Computed values

P at the coincidence interface of Mo(110) with Al-terminated α-Al2O3(0001), most stable site, one solute atom per 0.77 nm², matched at 11:4 surface cells, rotated by 7.1°, Al2O3 strained by 2.4% and -3.9%
functional: DFT (r2SCAN)
remark: an idealized interface, with no sites tried inside the Al2O3
minimum P-O distance from the solute: 1.65 angstrom
q_Bader of the P solute: -0.05 e
V_Voronoi of the P solute: 13.2 Å³